Computed values

According to DFT (r2SCAN), an H atom (neighbours Ga at 1.71 Å (which has 4 O), Ga at 1.92 Å (3 O), Ga at 2.02 Å (5 O); nearest O at 2.31 and 2.40 Å) at an O vacancy holding one H (charge 0; as H on metal; the missing O was bonded to 4 Ga; nearest metals Ga at 1.6 Å, Ga at 2.0 Å, Ga at 2.2 Å, Ga at 2.2 Å and Ga at 3.3 Å) in Ga2O3 in the amorphous state (remark: a learned potential made the glass; it may ionize in a larger cell; this form is never the stable one in HSE06) has a net s spin on the atom (in its PAW sphere) of 0.022 electrons.
At the LAK on r²SCAN geometries level, an O atom (bonded to 4 In; 2.35 Å from the defect) at an O vacancy (charge 0; the missing O was bonded to 3 In and 1 Zn; nearest metals Zn at 1.5 Å, In at 2.0 Å, In at 2.4 Å, In at 2.7 Å and In at 3.4 Å) in In-Ga-Zn oxide (amorphous, 3:1:2 metal atomic ratio) (remark: such values missed their lab check; a learned potential made the glass; includes a lasting rearrangement of the glass) shows a quadrupole coupling C_Q of ¹⁷O of 1.71 MHz.
According to harmonic transition-state theory on optB88-vdW//rev-vdW-DF2, BH3* → BH2* + H* on Mo(110) precovered with 5.3 Cl/nm² (1.12 nm² surface supercell) (remark: the same calculation in rev-vdW-DF2 missed its lab check on clean surfaces' barriers; any barrier to entering the layer is left out) has a log10 of the reaction probability per collision from the gas (300 °C, if the layer doesn't block it) of 0.0.
At the r²SCAN+rVV10 level, cation-deficient wurtzite ZnO with 2.08% of cation sites vacant to compensate In on 4.17% of cation sites (zero stress, single Zn45In2O48 SQS, monodomain state) (remark: this method missed its lab check) shows a piezoelectric constant d33 of 21.4 pm/V, a piezoelectric constant d31 of -8.8 pm/V, a piezoelectric constant d15 of -14.6 pm/V and a piezoelectric constant d33,f of a clamped film (along c) of 10.99 pm/V.
At the r²SCAN+rVV10 level, the reaction Si-N + H2O → Si-OH + H-N of one molecule with one Si-N bond in amorphous Si4O5N2 (lowest found in a search over such bonds) (remark: barely checked against measurements; a learned potential made the glass; probably about 0.2 eV too low, to judge by coupled cluster on molecules; the attacked bond doesn't fully break) shows a transition-state energy (relative to the free gas and the empty glass) of -0.03 eV.
According to DFT (r2SCAN), W-site Ir in amorphous W36Si14N50 (sample mean, one value per site) (remark: not checked against measurements; a learned potential made the glass; some hops don't start from their lowest state; only 2 sites gave a value; sites were chosen for an easy hop of the host's atom) has a binding energy to a neighbouring W vacancy (positive if they attract) of -0.14 eV.
At the a mean-field microkinetic model on rev-vdW-DF2 (worse than guessing on published processes) level, ruthenium thermal ALD on the Ru(10-15) surface by alternating Ru(Me-amd)2(CO)2 and NH3 pulses (doses: 10 Pa for 2 s then 100 Pa for 10 s, with 5 s purges, Me-amd: N,N'-dimethylacetamidinate) (remark: this model missed its lab check; every site acts as a step edge in the model; the precursor already loosens a ligand as it lands; the model has no sink for the precursor's carbon, so any that stays limits growth; by-products leave only because the model's crowding weakens their binding; self-limited growth, with solid C favoured; growth that counts as self-limited may still rise with the dose) shows a net Ru growth per cycle (400 °C) of 0.39 atoms/nm².
According to r²SCAN-D4//ωB97X-D3(BJ), the gas-phase dissociative ionization e⁻ + RuH(PF3)3 → Ru(PF3)3 + H⁺ + 2 e⁻ (remark: not checked against measurements; a ground state's spin is unsure) has a thermochemical threshold energy at 0 K of 16.42 eV.
According to r²SCAN+rVV10, Si(OEt)4 adsorbed on Si0.5Ge0.5(100)-(2×1), with one H on each dimer atom (undissociated, 0.82 molecules/nm²) (remark: one random arrangement of the alloy) has a deformation energy of the surface of 0.01 eV, a deformation energy of the adsorbate of 0.02 eV, an interaction energy of the deformed adsorbate and surface of -0.59 eV and a nonlocal dispersion term of the adsorption energy of -0.48 eV.
At the ωB97X-D3(BJ) level, gaseous Ti(NEtMe)2 (name: bis(ethylmethylamido)titanium) shows a Ti-N distance (center to ligand) of 1.910 Å and a N-Ti-N angle of 132 degrees.
According to ωB97M-V/SMD//B3LYP-D4, the aqueous cleavage of the Si-F bond of Si(OSiH3)3-F (a cluster model of fluorinated SiO2) by water (helped by F⁻) (1 M etchant, 3 more waters treated explicitly, associative channel) (remark: this method missed its lab check) has an electronic energy of the product complex relative to the separated reactants of -42.6 kJ/mol.
At the CCSD(T)//PBE0-D3(BJ) level, the gas-phase reaction SiH3Me + HF → SiH3F + CH4 (remark: not checked against measurements; the barrier from the reactants' complex may be much higher) shows an activation enthalpy at 298 K (one step, from separated reactants) of 158.2 kJ/mol.
At the PBEsol on HSE06 geometries level, the hydrogen–hydrogen complex (H_i–H_i) in sapphire (aluminum(III) oxide) (charge -1, spin 1/2, about C1 symmetry, nucleus: O with 4 Al at 1.88 to 1.98 Å and 1 H at 2.01 Å, 2.01 Å from the atom with the most spin) (remark: this charge is never the stable one) shows an isotropic ¹⁷O hyperfine coupling a of -38.1 MHz, an axial ¹⁷O hyperfine coupling b (A∥ = a + 2b) of -10.0 MHz, a quadrupole coupling eQVzz/h of ¹⁷O of 2.14 MHz and a net spin on the atom (in its Voronoi cell) of 0.058 electrons.
According to HSE06 ΔSCF on r²SCAN+rVV10 geometries, a C atom (in a molecule with no bond to the surface; bonded to 3 H and Si; one of 3 alike) of intact adsorbed SiMe3(OEt) on α-cristobalite SiO2(101) with 4.9 single silanols per nm² (coverage 0.61 per nm²) (remark: its lab check passed, but had no case like this) has a core-level C 1s binding energy (from the vacuum level of the adsorbate-free surface, calibrated to one measured line) of 289.70 eV.
According to optB88-vdW//rev-vdW-DF2, the (110) surface plane of dinickel silicide (Pnma) (outer planes as cut: Si/Si/Ni/Ni at depths of 0.0/0.2/0.4/0.7 Å, axes: 5.0 × 3.7 × 7.0 Å) (remark: not checked against measurements) has a work function of 5.05 eV. As measured, Ni2Si (Pnma) has a work function of 4.94 eV.
According to r²SCAN+rVV10, lutetium-doped wurtzite GaN (8.33% of cation sites) ((0001) film, in-plane biaxial strain 0%, a single quasi-random Ga44Lu4N48 configuration) has an effective coordination number of Ga of 4.0, a mean bond length of Ga of 1.951 Å, an effective coordination number of Lu of 4.0, a mean bond length of Lu of 2.144 Å, an effective coordination number of N of 3.9 and a mean bond length of N of 1.959 Å.
According to r²SCAN-D4//ωB97X-D3(BJ), F⁻ formation from gaseous C2F3Cl by electron-induced ion-pair dissociation, leaving CF2CCl⁺ (parent molecule: chlorotrifluoroethylene) (remark: not checked against measurements; a ground state's spin is unsure) has a thermochemical threshold energy at 0 K of 11.10 eV.
At the ωB97M-V//ωB97X-D3(BJ) level, the gas-phase dissociative ionization e⁻ + Si(vinyl)2 → Si(vinyl) + C2H3⁺ + 2 e⁻ (remark: not checked against measurements) shows a thermochemical threshold energy at 0 K of 12.13 eV.
At the r²SCAN+rVV10 on rescaled PBEsol geometries level, the (557) surface plane of aluminium (Fm-3m) (vicinal to (111), no surface reconstruction) (remark: not checked against measurements) shows a surface energy of 1.19 J/m2. As measured, Al (Fm-3m) has a mean surface energy of 0.98 J/m² (solid-vapor surface).
At the B2GP-PLYP-D3(BJ)//ωB97X-D3(BJ) level, the gas-phase dissociative electron attachment e⁻ + Rh(MeCp) → Rh + MeCp⁻ (remark: not checked against measurements; a ground state's spin is unsure; an atom's spin-orbit lowering may be too small) shows a thermochemical threshold energy at 0 K of 1.49 eV.
At the a collision-limit estimate on PBE0-D3(BJ) level, the gas-phase reaction Sb(NiPr2)3 → Sb(NiPr2)2 + NiPr2 (remark: not checked against measurements) shows a log10 of an upper bound on the high-pressure rate constant in s⁻¹ (200 °C) of 1.1, a log10 of an upper bound on the high-pressure rate constant in s⁻¹ (300 °C) of 4.6 and a log10 of an upper bound on the high-pressure rate constant in s⁻¹ (400 °C) of 7.1.
At the HSE06-D3(BJ)//r²SCAN+rVV10 with a ωB97M-V cluster correction level, the etch step (*Ge)3GeH + H2O(g) → (*Ge)3Ge(OH) + H2(g) (H2O replacing H) on H-terminated Ge(111) (one H per surface Ge atom) (1.25 nm² supercell) (remark: not checked against measurements) shows an adsorption energy before reaction (negative if bound) of -0.11 eV, a reaction energy (from the separated reactants to the separated products) of 0.06 eV, a reaction energy (from the separated reactants to the adsorbed products, before desorption) of 0.00 eV and a desorption energy of the gaseous product of 0.06 eV.
According to ωB97M-V//ωB97X-D3(BJ), the gas-phase ion-pair formation e⁻ + MoO2Cl2(OMe2) → MoO2Cl2⁻ + Me2O⁺ + e⁻ (remark: not checked against measurements) has a thermochemical threshold energy at 0 K of 7.43 eV.
According to B2GP-PLYP-D3(BJ)//ωB97X-D3(BJ), the gas-phase dissociation CF3I → CF3 + I (remark: not checked against measurements) has a bond dissociation energy at 0 K of 2.17 eV.